Calculated properties

At the PET-OMAD-S+D3(BJ) (machine-learned potential) level, indium(II) sulfide (InS) [P63/mmc] shows a ΔHf of -0.59 eV atom⁻¹. In the lab, InS (Pnnm) shows a formation enthalpy of -133.9 kJ/mol, or -0.6939 eV/atom (298 K).

At the LDA level, the TiZrCN (110) surface [P4/mmm] (11.2 Å film) shows a workfunction of 3.47 eV.

At the PBEsol+D3(BJ) level, Ge2CO2 [I-4m2] shows an electron effective mass m* of 0.28 m₀.

At the PET-MAD-S 1.6 (machine-learned potential) level, Mg2Cd4Te5S [Cm] shows a V/N of 32.6 Å3/atom.

At the PBE0 level, the Se_{S} defect (site 2 of 5) in a sheet of ordered Hf0.4Zr0.6S2 (1 in 20) shows a CBM depth below vacuum of 4.68 eV.

At the r²SCAN level, the antifluorite dilithium sulfide (110) surface (4.0 Å film) shows a CBM depth below vacuum of 1.49 eV.

According to r²SCAN, Zn4TeSSe2 [Pm] (remark: doubtful: it includes the strain energy of another functional's geometry) has a ΔH_mix relative to Zn2SSe (Pmc21) and Zn2TeSe (Pmc21) of 26.79 meV per atom.

According to GGA-PBEsol, the Ga2AlSbAs2 (100) surface [I-4m2] (4.1 Å film) has a calculated minimum direct energy gap of 1.007 eV.

At the GGA-PBEsol level, CaZnC2O6 [R-3] shows a calculated largest energy gap near the Fermi level of 4.050 eV and a calculated energy gap between occupied and unoccupied states of 4.050 eV.

According to GGA-PBE, the PtSeTe (11-20) surface [P3m1] (9.8 Å film) has a mean nearest-neighbour distance of 2.529 angstrom, a slab thickness between the outermost nuclei of 8.050 angstrom and a shortest interatomic distance of 2.434 angstrom.

At the GGA-PBE level, the Ni_{Mn} defect in CaMnAsBi [I-4m2] (under +3% of biaxial strain in the (001) plane (on the ordered crystal's own axes), 1 in 10) (remark: doubtful: the moment doesn't fit the electron count, so bands are partly filled on this k-mesh) shows a total spin moment per cell of 3.286 Bohr magnetons and a maximum local spin moment of 3.524 Bohr magnetons.

At the SevenNet-0 (machine-learned potential) level, ordered Ga0.5In0.5Sb [P3m1] shows a V/N of 33.3 Å3/atom.

According to GGA-PBE, the neutral Mo_{i} defect in molybdenum monophosphide (MoP) [Amm2] (under +2% of biaxial strain in the (10-10) plane, 32-atom cell, P-rich) has an energy of formation of 7.89 eV.

According to optB88-vdW, a free-standing 2D crystal of titanium(III) bromide (TiBr3) [R-3] (2 layers) has a DOS within ~0.2 eV of EF of 0.752 states/eV per atom, a spin polarisation in the vicinity of the Fermi level of 99.99 % and a maximum local spin moment of 0.973 Bohr magnetons.

According to rev-vdW-DF2, a sheet of Ga2TeS [R3m] (2 layers) (remark: doubtful) has an ionisation energy of 5.69 eV.

At the PET-OMat-S (machine-learned potential) level, TiTaAl4 [Amm2] shows a ΔHf of -0.34 eV atom⁻¹.

At the revPBE level, Hg substituting for Al (site 1 of 2) in InGa3Al2Sb6 [P3m1] (16.7% Hg) shows a calculated energy gap between occupied and unoccupied states of 0.000 eV.

According to GGA-PBE, the Ag_{Zn} defect in K4ZnP2 [R-3m] (under +3% of biaxial strain in the (0001) plane (on the ordered crystal's own axes), 1 in 4) has a total spin moment per cell of 1 Bohr magnetons and a maximum local spin moment of 0.314 Bohr magnetons.

According to HSE06@PBE, the neutral V_{Sn} defect in ilmenite cadmium metastannate (30-atom cell) has a calculated energy gap between occupied and unoccupied states of 0.346 eV, a total spin moment per cell of 4 Bohr magnetons and a maximum local spin moment of 0.470 Bohr magnetons.

At the PBEsol+D3(BJ) level, the rock-salt lithium iodide (110) surface (10.6 Å film) shows a CBM depth below vacuum of 2.02 eV. Experiment gives LiI (Fm-3m) an electron affinity of 1.4 eV.

At the PET-MAD-S 1.6 (machine-learned potential) level, Sr4MoRuO8 [Cmmm] shows a V/N of 13.8 Å3/atom.

At the GGA-PBEsol level, the neutral Hg_{Se} defect in Cd2HgSeTe2 [P3m1] (24-atom cell, from the pure elements) shows an energy of formation of 2.52 eV.

At the GGA-PBE level, the Au_{Ni} defect (site 1 of 2) in CoNi3Si8 [Cmmm] (1 in 6) shows a unit-cell parameter a of 7.801 angstrom, a b-axis length of 10.91 angstrom, a c lattice constant of 3.888 angstrom, an average distance from the dopant site to its 8 nearest neighbors of 2.526 angstrom and a lattice volume change on a per-atom basis of 4.568 %.

At the rVV10 level, a neutral Li interstitial in graphite (C) [P63/mmc] (48-atom cell, from the pure elements) (remark: doubtful) shows an energy of formation of 0.12 eV.

According to r²SCAN, S substituting for Br in K4Br3Cl [Im-3m] (1 in 12) (remark: doubtful: it includes the strain energy of another functional's geometry) has an energy of substitution of 3.20 eV.

According to GGA-PBE, strontium magnesium tetrafluoride (SrMgF4) [Cmc21] has a ΔHf of -3.69 eV atom⁻¹.

At the r²SCAN+D3(BJ) level, CdI2-type MgI2 [P-3m1] shows a calculated Eg of 4.11 eV.

At the LDA level, a neutral C interstitial in RuCuAl4 [P4/mmm] (24-atom cell, from the pure elements) (remark: doubtful: it includes the strain energy of another functional's geometry) shows an energy of formation of 1.10 eV.

According to optB86b-vdW, HfZrV4H8 [I-4] has a ΔHf of -0.34 eV atom⁻¹.

At the PBE+D3(BJ) level, the (11-20) surface of Al4P2AsSb [R3m] (10.0 Å film) shows a CBM depth below vacuum of 4.61 eV.

According to GGA-PBEsol, the neutral V_{Si} defect (next to 1 Si and 3 Sn) in ordered Sn0.25Si0.75 [R-3m] (32-atom cell, Sn-rich) has an energy of formation of 1.27 eV.

At the SCAN level, GaBP2 [P3m1] shows a calculated minimum direct energy gap of 1.396 eV.